Calculated properties

Compound & Space group & Theory & Result \\
\hline
icosahedral boron arsenide (B6As) & - & DFT (r2SCAN) & average frequency weighted by the B partial VDOS 716 cm⁻¹; average frequency weighted by the As partial VDOS 260 cm⁻¹ \\
SrZr(BO3)2 & R-3, rhombohedral & DFT (r2SCAN) & average frequency weighted by the Sr partial VDOS 121 cm⁻¹; average frequency weighted by the Zr partial VDOS 223 cm⁻¹; average frequency weighted by the B partial VDOS 897 cm⁻¹; average frequency weighted by the O partial VDOS 484 cm⁻¹ \\
VO(AsO4) & P21/c, monoclinic & r2SCAN+rVV10 & average frequency weighted by the V partial VDOS 356 cm⁻¹; average frequency weighted by the As partial VDOS 321 cm⁻¹; average frequency weighted by the O partial VDOS 478 cm⁻¹ \\
CaSnSe3 & R-3 & r2SCAN+rVV10 & average frequency weighted by the Ca partial VDOS 170 cm⁻¹; average frequency weighted by the Sn partial VDOS 125 cm⁻¹; average frequency weighted by the Se partial VDOS 133 cm⁻¹ \\
CrW3S8 & P-6m2 & r2SCAN+rVV10 & mean vibrational frequency 283 cm⁻¹; Debye temperature from the mean phonon frequency 542 K; largest phonon band gap 17 cm⁻¹; ZPVE 52.6 meV/atom; specific heat cv at 298 K 0.294 J g⁻¹ K⁻¹ \\
In4GeS3 & I4/mmm, tetragonal & DFT (r2SCAN) & average frequency weighted by the In partial VDOS 91 cm⁻¹; average frequency weighted by the Ge partial VDOS 137 cm⁻¹; average frequency weighted by the S partial VDOS 168 cm⁻¹ \\
Fe3Co3Si2 & R3m & DFT (r2SCAN) & average frequency weighted by the Fe partial VDOS 250 cm⁻¹; average frequency weighted by the Co partial VDOS 232 cm⁻¹; average frequency weighted by the Si partial VDOS 315 cm⁻¹ \\
ordered In0.75Ga0.25P & P-43m, cubic & DFT (r2SCAN) & average frequency weighted by the In partial VDOS 124 cm⁻¹; average frequency weighted by the Ga partial VDOS 166 cm⁻¹; average frequency weighted by the P partial VDOS 296 cm⁻¹ \\
6H-perovskite Ba3FeRu2O9 & - & r2SCAN+U & mean vibrational frequency 297 cm⁻¹; Debye temperature from the mean phonon frequency 570 K; largest phonon band gap 53 cm⁻¹; ZPVE 55.3 meV/atom; specific heat cv at 298 K 0.378 J g⁻¹ K⁻¹ \\
orthorhombic CaBr2 & - & r2SCAN+rVV10 & average frequency weighted by the Ca partial VDOS 174 cm⁻¹; average frequency weighted by the Br partial VDOS 91 cm⁻¹ \\
BaO2 & Pnma, orthorhombic & DFT (r2SCAN) & average frequency weighted by the Ba partial VDOS 103 cm⁻¹; average frequency weighted by the O partial VDOS 333 cm⁻¹ \\
trigonal LiNbO3 & - & DFT (r2SCAN) & average frequency weighted by the Li partial VDOS 331 cm⁻¹; average frequency weighted by the Nb partial VDOS 250 cm⁻¹; average frequency weighted by the O partial VDOS 431 cm⁻¹ \\
4H-SiC & - & DFT (r2SCAN) & average frequency weighted by the Si partial VDOS 469 cm⁻¹; average frequency weighted by the C partial VDOS 736 cm⁻¹ \\
ordered BaSe0.5S0.5 & Pmmn, orthorhombic & r2SCAN+rVV10 & average frequency weighted by the Ba partial VDOS 88 cm⁻¹; average frequency weighted by the Se partial VDOS 113 cm⁻¹; average frequency weighted by the S partial VDOS 171 cm⁻¹ \\
BaAuS6 & P-1 & r2SCAN+rVV10 & average frequency weighted by the Ba partial VDOS 77 cm⁻¹; average frequency weighted by the Au partial VDOS 100 cm⁻¹; average frequency weighted by the S partial VDOS 233 cm⁻¹ \\
UO2(H2PO2)2·H2O & P21/c, monoclinic & r2SCAN+rVV10 & average frequency weighted by the U partial VDOS 140 cm⁻¹; average frequency weighted by the H partial VDOS 1492 cm⁻¹; average frequency weighted by the P partial VDOS 485 cm⁻¹; average frequency weighted by the O partial VDOS 436 cm⁻¹ \\